First-principles data

compound, space group, system, functional, remark, result
TiSi2, "Fddd, orthorhombic", "interstitial B diffusion, slowest diffusion axis, ∥ [001], shortest cell edge a, longest c", RPBE + harmonic transition-state theory on rescaled r2SCAN geometries and vibrations, not checked against measurements, log10 of the diffusivity in m²/s (100 °C) -30.7; log10 of the diffusivity in m²/s (400 °C) -19.7; log10 of the diffusivity in m²/s (800 °C) -14.6; activation energy of diffusion (Arrhenius slope at 400 °C) 1.83 eV; log10 of the diffusion prefactor D0 in m²/s (400 °C) -5.9
CuAl2, I4/mcm, "N migration by the interstitial mechanism, in the slowest direction, within the (001) plane", r2SCAN+rVV10 + harmonic transition-state theory on rescaled r2SCAN geometries and vibrations, not checked against measurements, log10 of the diffusivity in m²/s (100 °C) -42.4; log10 of the diffusivity in m²/s (400 °C) -25.9; log10 of the diffusivity in m²/s (800 °C) -18.3; activation energy of diffusion (Arrhenius slope at 400 °C) 2.74 eV; log10 of the diffusion prefactor D0 in m²/s (400 °C) -5.4
Ta2N, "P-31m, trigonal", "interstitial Cl diffusion, at rest Cl takes a site of N and pushes that atom out, in the slowest direction, along [001]", PBEsol + harmonic transition-state theory on rescaled r2SCAN geometries and vibrations, "not checked against measurements; the lowest interstitial has a host atom off its site, which may take a high barrier to reach; the small cell strains the saddle, raising its energy; most of the impurity would be trapped at vacancies, so a measured diffusivity would be lower; reaching this path from the most stable site may cost more", log10 of the diffusivity in m²/s (100 °C) -36.9; log10 of the diffusivity in m²/s (400 °C) -23.4; log10 of the diffusivity in m²/s (800 °C) -17.1; activation energy of diffusion (Arrhenius slope at 400 °C) 2.24 eV; log10 of the diffusion prefactor D0 in m²/s (400 °C) -6.6
TiAl, P4/mmm, "O migration by the interstitial mechanism, in the fastest direction, nearly isotropic", RPBE + harmonic transition-state theory on rescaled r2SCAN geometries and vibrations, "not checked against measurements; run without spin, though r2SCAN would give the crystal moments; a lower path may have been missed; reaching this path from the most stable site may cost more", log10 of the diffusivity in m²/s (100 °C) -21.9; log10 of the diffusivity in m²/s (400 °C) -14.8; log10 of the diffusivity in m²/s (800 °C) -11.4; activation energy of diffusion (Arrhenius slope at 400 °C) 1.20 eV; log10 of the diffusion prefactor D0 in m²/s (400 °C) -5.8
Cu, Fm-3m, "I migration by the interstitial mechanism, at rest I takes a site of Cu and pushes that atom out", PBEsol + harmonic transition-state theory on rescaled r2SCAN geometries and vibrations, "not checked against measurements; the small cell strains the interstitial, raising its energy; the small cell strains the saddle, raising its energy; most of the impurity would be trapped at vacancies, so a measured diffusivity would be lower", log10 of the diffusivity in m²/s (100 °C) -21.7; log10 of the diffusivity in m²/s (400 °C) -15.4; log10 of the diffusivity in m²/s (800 °C) -12.4; activation energy of diffusion (Arrhenius slope at 400 °C) 1.05 eV; log10 of the diffusion prefactor D0 in m²/s (400 °C) -7.5
Ni2Si, "Pnma, orthorhombic", "interstitial F diffusion, parallel to [010], where diffusion is fastest", r2SCAN + harmonic transition-state theory, "not checked against measurements; most of the impurity would be trapped at vacancies, so a measured diffusivity would be lower", log10 of the diffusivity in m²/s (100 °C) -11.8; log10 of the diffusivity in m²/s (400 °C) -9.7; log10 of the diffusivity in m²/s (800 °C) -8.7; activation energy of diffusion (Arrhenius slope at 400 °C) 0.36 eV; log10 of the diffusion prefactor D0 in m²/s (400 °C) -7.0
Fe, "Im-3m, cubic", "interstitial C diffusion, ferromagnetically ordered", PBEsol + harmonic transition-state theory on rescaled RPBE geometries and vibrations, the same calculation in RPBE missed its lab check on diffusivities, log10 of the diffusivity in m²/s (100 °C) -17.8; log10 of the diffusivity in m²/s (400 °C) -12.9; log10 of the diffusivity in m²/s (800 °C) -10.6; activation energy of diffusion (Arrhenius slope at 400 °C) 0.81 eV; log10 of the diffusion prefactor D0 in m²/s (400 °C) -6.8
additional Cl atom in a-Ta4N5, -, "mean of per-cell values, not corrected for tunneling", RPBE + harmonic transition-state theory on rescaled r2SCAN geometries and vibrations, "not checked against measurements; a most stable site has a host atom moved to another place, and a lower one may have been missed; the glass itself settled at a site, which makes this unsure; an unconverged hop may be higher; leaves out a cell with no converged saddle; for H in metallic glasses such barriers are mostly above the measured ones; a learned potential made the glass; may be off by several orders of magnitude", log10 of the diffusivity in m²/s (25 °C) -61.8; log10 of the diffusivity in m²/s (100 °C) -50.7; log10 of the diffusivity in m²/s (400 °C) -31.1
NiAl, "Pm-3m, cubic", interstitial B diffusion, r2SCAN+rVV10 + harmonic transition-state theory on rescaled r2SCAN geometries and vibrations, "not checked against measurements; one hop wasn't confirmed by a DFT saddle, so a barrier may be higher; a lower path may have been missed; most of the impurity would be trapped at vacancies, so a measured diffusivity would be lower", log10 of the diffusivity in m²/s (100 °C) -10.3; log10 of the diffusivity in m²/s (400 °C) -8.9; log10 of the diffusivity in m²/s (800 °C) -8.3; activation energy of diffusion (Arrhenius slope at 400 °C) 0.23 eV; log10 of the diffusion prefactor D0 in m²/s (400 °C) -7.2
Ti2AlC, P63/mmc, "O migration by the interstitial mechanism, in the fastest direction, within the (001) plane", PBEsol + harmonic transition-state theory on rescaled r2SCAN geometries and vibrations, "not checked against measurements; one saddle of the network is mostly a move of host atoms, with an assumed prefactor; reaching this path from the most stable site may cost more", log10 of the diffusivity in m²/s (100 °C) -23.2; log10 of the diffusivity in m²/s (400 °C) -15.5; log10 of the diffusivity in m²/s (800 °C) -11.9; activation energy of diffusion (Arrhenius slope at 400 °C) 1.28 eV; log10 of the diffusion prefactor D0 in m²/s (400 °C) -5.9
Zr, P63/mmc, "O migration by the interstitial mechanism, in the slowest direction, nearly isotropic", r2SCAN+rVV10 + harmonic transition-state theory on rescaled r2SCAN geometries and vibrations, the same calculation in r2SCAN missed its lab check on diffusivities, log10 of the diffusivity in m²/s (100 °C) -34.4; log10 of the diffusivity in m²/s (400 °C) -21.8; log10 of the diffusivity in m²/s (800 °C) -16.0; activation energy of diffusion (Arrhenius slope at 400 °C) 2.09 eV; log10 of the diffusion prefactor D0 in m²/s (400 °C) -6.1
TaN, "P-62m, hexagonal", "interstitial F diffusion, kick-out path with F replacing lattice N, slowest axis, lying in the (001) plane", r2SCAN+rVV10 + harmonic transition-state theory on rescaled r2SCAN geometries and vibrations, not checked against measurements; a lower path may have been missed, log10 of the diffusivity in m²/s (100 °C) -68.2; log10 of the diffusivity in m²/s (400 °C) -40.6; log10 of the diffusivity in m²/s (800 °C) -27.8; activation energy of diffusion (Arrhenius slope at 400 °C) 4.59 eV; log10 of the diffusion prefactor D0 in m²/s (400 °C) -6.2
Al, "Fm-3m, cubic", interstitial F diffusion, PBEsol + harmonic transition-state theory on rescaled r2SCAN geometries and vibrations, "not checked against measurements; most of the impurity would be trapped at vacancies, so a measured diffusivity would be lower", log10 of the diffusivity in m²/s (100 °C) -13.8; log10 of the diffusivity in m²/s (400 °C) -10.7; log10 of the diffusivity in m²/s (800 °C) -9.2; activation energy of diffusion (Arrhenius slope at 400 °C) 0.52 eV; log10 of the diffusion prefactor D0 in m²/s (400 °C) -6.8
additional H atom in a-WN, -, "mean of per-cell values, not corrected for tunneling", PBEsol + harmonic transition-state theory on rescaled r2SCAN geometries and vibrations, not checked against measurements; for H in metallic glasses such barriers are mostly above the measured ones; a learned potential made the glass; may be off by several orders of magnitude, log10 of the diffusivity in m²/s (25 °C) -27.8; log10 of the diffusivity in m²/s (100 °C) -23.5; log10 of the diffusivity in m²/s (400 °C) -15.8
PtAl2, "Fm-3m, cubic", interstitial C diffusion, PBEsol + harmonic transition-state theory on rescaled r2SCAN geometries and vibrations, "not checked against measurements; a lower, broken-up form of the interstitial isn't counted", log10 of the diffusivity in m²/s (100 °C) -17.5; log10 of the diffusivity in m²/s (400 °C) -12.5; log10 of the diffusivity in m²/s (800 °C) -10.2; activation energy of diffusion (Arrhenius slope at 400 °C) 0.83 eV; log10 of the diffusion prefactor D0 in m²/s (400 °C) -6.3
Ti5Si3, "P6_3/mcm, hexagonal", "interstitial O diffusion, parallel to [001], where diffusion is fastest", PBEsol + harmonic transition-state theory on rescaled r2SCAN geometries and vibrations, not checked against measurements, log10 of the diffusivity in m²/s (100 °C) -41.7; log10 of the diffusivity in m²/s (400 °C) -26.0; log10 of the diffusivity in m²/s (800 °C) -18.7; activation energy of diffusion (Arrhenius slope at 400 °C) 2.61 eV; log10 of the diffusion prefactor D0 in m²/s (400 °C) -6.5
additional O atom in a-Ir45Ta55, -, "mean of per-cell values, not corrected for tunneling", RPBE + harmonic transition-state theory on rescaled r2SCAN geometries and vibrations, "not checked against measurements; a site's energy may be too low, if the glass itself settled; for H in metallic glasses such barriers are mostly above the measured ones; a learned potential made the glass; may be off by several orders of magnitude", log10 of the diffusivity in m²/s (25 °C) -40.4; log10 of the diffusivity in m²/s (100 °C) -33.6; log10 of the diffusivity in m²/s (400 °C) -21.5
RhSi, "Pnma, orthorhombic", "interstitial H diffusion, near-isotropic, value for the fastest direction, excluding tunneling", RPBE + harmonic transition-state theory on rescaled r2SCAN geometries and vibrations, not checked against measurements, log10 of the diffusivity in m²/s (100 °C) -11.4; log10 of the diffusivity in m²/s (400 °C) -9.0; log10 of the diffusivity in m²/s (800 °C) -8.0; activation energy of diffusion (Arrhenius slope at 400 °C) 0.38 eV; log10 of the diffusion prefactor D0 in m²/s (400 °C) -6.1
an extra O atom in amorphous TaC, -, "mean over cells, no tunneling", PBEsol + harmonic transition-state theory on rescaled r2SCAN geometries and vibrations, "not checked against measurements; the glass itself settled at a site, which makes this unsure; a most stable site has a host atom moved to another place, and a lower one may have been missed; for H in metallic glasses such barriers are mostly above the measured ones; a learned potential made the glass; may be off by several orders of magnitude", log10 of the diffusivity in m²/s (25 °C) -63.5; log10 of the diffusivity in m²/s (100 °C) -52.1; log10 of the diffusivity in m²/s (400 °C) -31.8
AuAl2, "Fm-3m, cubic", interstitial Cl diffusion, RPBE + harmonic transition-state theory on rescaled r2SCAN geometries and vibrations, "not checked against measurements; the barrier differs much at the rougher settings that chose the path; most of the impurity would be trapped at vacancies, so a measured diffusivity would be lower; reaching this path from the most stable site may cost more", log10 of the diffusivity in m²/s (100 °C) -9.7; log10 of the diffusivity in m²/s (400 °C) -8.8; log10 of the diffusivity in m²/s (800 °C) -8.4; activation energy of diffusion (Arrhenius slope at 400 °C) 0.14 eV; log10 of the diffusion prefactor D0 in m²/s (400 °C) -7.8
W, "Pm-3n, cubic", "interstitial H diffusion, ignoring quantum-mechanical tunneling", r2SCAN + harmonic transition-state theory, this method missed its lab check on activation energies, log10 of the diffusivity in m²/s (100 °C) -10.6; log10 of the diffusivity in m²/s (400 °C) -8.8; log10 of the diffusivity in m²/s (800 °C) -8.0; activation energy of diffusion (Arrhenius slope at 400 °C) 0.29 eV; log10 of the diffusion prefactor D0 in m²/s (400 °C) -6.6
NbN, "P-6m2, hexagonal", "interstitial H diffusion, tunneling neglected, along the fastest direction [001]", PBEsol + harmonic transition-state theory on rescaled r2SCAN geometries and vibrations, not checked against measurements, log10 of the diffusivity in m²/s (100 °C) -21.5; log10 of the diffusivity in m²/s (400 °C) -14.3; log10 of the diffusivity in m²/s (800 °C) -10.9; activation energy of diffusion (Arrhenius slope at 400 °C) 1.21 eV; log10 of the diffusion prefactor D0 in m²/s (400 °C) -5.2
an extra Cl atom in amorphous TaN, -, "mean over cells, no tunneling", PBEsol + harmonic transition-state theory on rescaled r2SCAN geometries and vibrations, "not checked against measurements; an unconverged hop may be higher; a most stable site has a host atom moved to another place, and a lower one may have been missed; the glass itself settled at a site, which makes this unsure; the glass itself settled at a saddle, which makes this unsure; mostly host atoms move at a saddle, so the prefactor is poor; leaves out a cell with no converged saddle; for H in metallic glasses such barriers are mostly above the measured ones; a learned potential made the glass; may be off by several orders of magnitude", log10 of the diffusivity in m²/s (25 °C) -83.0; log10 of the diffusivity in m²/s (100 °C) -67.7; log10 of the diffusivity in m²/s (400 °C) -40.6
Mo, "Im-3m, cubic", "interstitial H diffusion, ignoring quantum-mechanical tunneling", r2SCAN+rVV10 + harmonic transition-state theory on rescaled r2SCAN geometries and vibrations, the same calculation in r2SCAN missed its lab check on activation energies, log10 of the diffusivity in m²/s (100 °C) -8.9; log10 of the diffusivity in m²/s (400 °C) -7.9; log10 of the diffusivity in m²/s (800 °C) -7.5; activation energy of diffusion (Arrhenius slope at 400 °C) 0.17 eV; log10 of the diffusion prefactor D0 in m²/s (400 °C) -6.7
WSi2, "I4/mmm, tetragonal", "interstitial B diffusion, in the (001) plane, where transport is slowest", PBEsol + harmonic transition-state theory on rescaled r2SCAN geometries and vibrations, "not checked against measurements; most of the impurity would be trapped at vacancies, so a measured diffusivity would be lower", log10 of the diffusivity in m²/s (100 °C) -36.5; log10 of the diffusivity in m²/s (400 °C) -23.0; log10 of the diffusivity in m²/s (800 °C) -16.7; activation energy of diffusion (Arrhenius slope at 400 °C) 2.25 eV; log10 of the diffusion prefactor D0 in m²/s (400 °C) -6.2
IrAl, Pm-3m, Cl migration by the interstitial mechanism, PBEsol + harmonic transition-state theory on rescaled r2SCAN geometries and vibrations, "not checked against measurements; the real crystal is probably full of vacancies, unlike this ideal one; the small cell strains the interstitial, raising its energy; the small cell strains the saddle, raising its energy; most of the impurity would be trapped at vacancies, so a measured diffusivity would be lower", log10 of the diffusivity in m²/s (100 °C) -14.8; log10 of the diffusivity in m²/s (400 °C) -11.3; log10 of the diffusivity in m²/s (800 °C) -9.6; activation energy of diffusion (Arrhenius slope at 400 °C) 0.59 eV; log10 of the diffusion prefactor D0 in m²/s (400 °C) -6.8
Ni3Al, "Pm-3m, cubic", interstitial Cl diffusion, PBEsol + harmonic transition-state theory on rescaled r2SCAN geometries and vibrations, "not checked against measurements; run without spin, though r2SCAN would give the crystal moments; the small cell strains the interstitial, raising its energy; the small cell strains the saddle, raising its energy; most of the impurity would be trapped at vacancies, so a measured diffusivity would be lower", log10 of the diffusivity in m²/s (100 °C) -25.0; log10 of the diffusivity in m²/s (400 °C) -16.9; log10 of the diffusivity in m²/s (800 °C) -13.1; activation energy of diffusion (Arrhenius slope at 400 °C) 1.34 eV; log10 of the diffusion prefactor D0 in m²/s (400 °C) -6.8
Ni, Fm-3m, "H migration by the interstitial mechanism, ferromagnetic, no tunneling", r2SCAN + harmonic transition-state theory on rescaled RPBE geometries and vibrations, the same calculation in RPBE missed its lab check on activation energies; this functional tends to overestimate metals' moments, log10 of the diffusivity in m²/s (100 °C) -12.4; log10 of the diffusivity in m²/s (400 °C) -9.7; log10 of the diffusivity in m²/s (800 °C) -8.4; activation energy of diffusion (Arrhenius slope at 400 °C) 0.45 eV; log10 of the diffusion prefactor D0 in m²/s (400 °C) -6.3
RhAl, "Pm-3m, cubic", interstitial F diffusion, RPBE + harmonic transition-state theory on rescaled r2SCAN geometries and vibrations, "not checked against measurements; most of the impurity would be trapped at vacancies, so a measured diffusivity would be lower", log10 of the diffusivity in m²/s (100 °C) -13.0; log10 of the diffusivity in m²/s (400 °C) -10.1; log10 of the diffusivity in m²/s (800 °C) -8.8; activation energy of diffusion (Arrhenius slope at 400 °C) 0.48 eV; log10 of the diffusion prefactor D0 in m²/s (400 °C) -6.5
Al3Sc, "Pm-3m, cubic", "interstitial I diffusion, at the energy minimum I displaces one Al atom and sits on its lattice site", RPBE + harmonic transition-state theory on rescaled r2SCAN geometries and vibrations, "not checked against measurements; the small cell strains the interstitial, raising its energy; the small cell strains the saddle, raising its energy; most of the impurity would be trapped at vacancies, so a measured diffusivity would be lower", log10 of the diffusivity in m²/s (100 °C) -23.0; log10 of the diffusivity in m²/s (400 °C) -15.9; log10 of the diffusivity in m²/s (800 °C) -12.5; activation energy of diffusion (Arrhenius slope at 400 °C) 1.19 eV; log10 of the diffusion prefactor D0 in m²/s (400 °C) -6.9
Rh, "Fm-3m, cubic", interstitial B diffusion, r2SCAN + harmonic transition-state theory, this method missed its lab check on diffusivities, log10 of the diffusivity in m²/s (100 °C) -35.9; log10 of the diffusivity in m²/s (400 °C) -22.8; log10 of the diffusivity in m²/s (800 °C) -16.8; activation energy of diffusion (Arrhenius slope at 400 °C) 2.17 eV; log10 of the diffusion prefactor D0 in m²/s (400 °C) -6.6
Pd2Si, "P-62m, hexagonal", "interstitial F diffusion, parallel to [001], where diffusion is fastest", r2SCAN+rVV10 + harmonic transition-state theory on rescaled r2SCAN geometries and vibrations, not checked against measurements, log10 of the diffusivity in m²/s (100 °C) -25.0; log10 of the diffusivity in m²/s (400 °C) -16.7; log10 of the diffusivity in m²/s (800 °C) -12.8; activation energy of diffusion (Arrhenius slope at 400 °C) 1.38 eV; log10 of the diffusion prefactor D0 in m²/s (400 °C) -6.3